Within TASK, Mo on Si's site near the interface of amorphous SiO2 on monolayer MoS2 (4.2 Å into the amorphous SiO2 from interface 2, at a site bonded to 4 O) (remark: one site in one model; the same calculation in HSE06 missed its lab check) is found to have a trap energy above the valence band of 1L MoS₂, +1/0 transition of 0.44 eV. Within HISS, an O vacancy with added N near the interface of amorphous HfO₂ on monolayer MoS₂ (1.1 angstroms inside the HfO₂ (amorphous) from interface 1) (remark: one site in one model; the defect moves or rebonds away from this site; the same calculation in HSE06 missed its lab check) is found to have a trap energy above the valence band of 1L MoS₂, +3/+1 transition of 0.72 eV.